Calculated properties

PBE+D3(BJ) gives 2H-stannic sulfide in #164 a ΔH<sub>f</sub> of -0.53 eV/atom. Experimentally, SnS2 (P-3m1) has a formation enthalpy of -40 kcal/mol (berndtite).
DFT-r2SCAN predicts that Ba2Li2CS in P-6m2 has a ΔH<sub>f</sub> of -0.54 eV/atom.
r2SCAN+rVV10 predicts that CaO<sub>6</sub>Ru<sub>2</sub>Sr in #44 (remark: doubtful: it includes the strain energy of another functional's geometry) has a ΔH<sub>f</sub> of -2.12 eV/atom.
DFT-PBE predicts that In<sub>2</sub>MnSnTe<sub>4</sub> in #121 (remark: doubtful: it includes the strain energy of another functional's geometry) has a ΔH<sub>f</sub> of -0.13 eV/atom.
SevenNet-0 (machine-learned potential) gives HfO<sub>6</sub>Pb<sub>2</sub>Zr in #25 a ΔH<sub>f</sub> of -2.53 eV/atom.
MACE-MPA-0 (machine-learned potential) predicts that GaLu<sub>2</sub>O<sub>6</sub>Sc in #187 has a ΔH<sub>f</sub> of -3.34 eV/atom.
rev-vdW-DF2 predicts that NaInCl4 in R-3m has a ΔH<sub>f</sub> of -1.36 eV/atom.
DFT (LDA) gives ScZnGe in P-62m a ΔH<sub>f</sub> of -0.59 eV/atom.
rev-vdW-DF2 gives W2Mo2S7Te in P3m1 (remark: doubtful: it includes the strain energy of another functional's geometry) a ΔH<sub>f</sub> of -0.86 eV/atom.
PBE+U gives CuFeK<sub>3</sub>O<sub>4</sub> in #63 a ΔH<sub>f</sub> of -1.49 eV/atom.
SCAN predicts that S<sub>4</sub>SeZn<sub>5</sub> in #119 (remark: doubtful: it includes the strain energy of another functional's geometry) has a ΔH<sub>f</sub> of -0.91 eV/atom.
DFT (LDA) predicts that GaSbY<sub>4</sub> in #166 has a ΔH<sub>f</sub> of -0.54 eV/atom.
DFT-PBE gives HfSe<sub>8</sub>Zr<sub>3</sub> in #115 a ΔH<sub>f</sub> of -1.07 eV/atom.
DFT-r2SCAN predicts that S<sub>4</sub>WZr in #7 has a ΔH<sub>f</sub> of -0.97 eV/atom.
rVV10 predicts that Ta2GaC MAX phase in P63/mmc has a ΔH<sub>f</sub> of -0.47 eV/atom.
DFT-PBE predicts that Cu<sub>4</sub>Mn<sub>4</sub>Nd<sub>3</sub> in #63 has a ΔH<sub>f</sub> of 0.07 eV/atom.
DFT-r2SCAN gives Ta2Ge in P-3m1 (remark: doubtful: it includes the strain energy of another functional's geometry) a ΔH<sub>f</sub> of 0.07 eV/atom.
DFT-PBE gives BaCd<sub>3</sub>Se<sub>4</sub> in #221 a ΔH<sub>f</sub> of -0.70 eV/atom.
DFT (LDA) gives AsClHg<sub>2</sub> in #160 a ΔH<sub>f</sub> of -0.19 eV/atom.
DFT (LDA) gives TiReS2Se2 in #156 a ΔH<sub>f</sub> of -0.77 eV/atom.
DFT-r2SCAN predicts that Ge<sub>2</sub>LuNi<sub>2</sub> in #139 has a ΔH<sub>f</sub> of -0.65 eV/atom.
r2SCAN+rVV10 gives MoS<sub>8</sub>TiW<sub>2</sub> in #156 (remark: doubtful: it includes the strain energy of another functional's geometry) a ΔH<sub>f</sub> of -1.09 eV/atom.
MACE-MPA-0+D3(BJ) (machine-learned potential) gives lead zirconate titanate 50/50 in #160 a ΔH<sub>f</sub> of -2.57 eV/atom.
DFT-r2SCAN predicts that Ca<sub>2</sub>F<sub>2</sub>O in #65 has a ΔH<sub>f</sub> of -3.54 eV/atom.